DFT results

ωB97X-D3(BJ) gives the reactant-side complex along the gas-phase abstraction path from NbF5 + GeH3 to NbF4 + GeH3F (doublet spin state) a r(Nb–F) of the scissile bond of 1.87 angstrom, a bond order (Mayer) of the Nb–F bond broken on going from reactants to products of 0.94, a r(Ge–F) for the bond made in the reaction of 3.14 angstrom and a MBO(Ge–F) for the bond formed during the reaction of 0.00.